First-principles data

r²SCAN+rVV10 predicts that the band of the symmetric C-H stretch of CH3 bonded to Si (3 modes per cell) at the reacting site after the step SiMe3(NMe2) → SiMe3* + NMe2* on bare low-quartz SiO2(0001) closed by Si-O-Si bridges (1.4 nm² cell) (remark: such values missed their lab check in r2SCAN+rVV10; the product may have lower forms) has an intensity-weighted mean harmonic frequency of 3021 1/cm, an anharmonic wavenumber estimated from a Morse potential of 2894 1/cm and a harmonic wavenumber after deuteration (H → D) of 2171 1/cm.